Simulation summary

Calculations on the (211) B2 GaNi surface (Pm-3m) (spin-paired calculation) with r²SCAN yield a surface energy of 1.38 J/m².
With r²SCAN, we obtain for the (100) Cu3Li surface (Pmmn) a surface energy of 1.21 J/m².
Calculations on TiVRe10N6 (P-6m2) with r²SCAN yield a heat of formation of -0.43 eV per atom.
Calculations on δ-V2LiO5 with a learned potential, on slabs that it relaxed and DFT didn't yield an average surface energy of the equilibrium crystal shape from slabs relaxed with a machine-learned potential rather than DFT of 0.69 J/m², a relative area of the predominant {hkl} family on the equilibrium crystal shape (ECS), from MLIP-optimized slabs without DFT reoptimization of 31 %, a flatness of the Wulff polyhedron based on surface slabs relaxed only with a machine-learned force field of 1.79, an equilibrium morphology elongation (slabs optimised with an ML potential, not with DFT) of 1.11 and an ECS sphericity from MLFF-relaxed slabs without DFT relaxation of 0.89.